DFT results

CoI3 (R-3)
functional: vdW-DF-cx
volume per atom: 29.7 Å³/atom

SnGeSSe (Pmmn), at 0.5 GPa
functional: BEEF-vdW
remark: doubtful: it relaxed to a cell whose proportions differ from the given one's by over 8%
volume per atom: 25.7 Å³/atom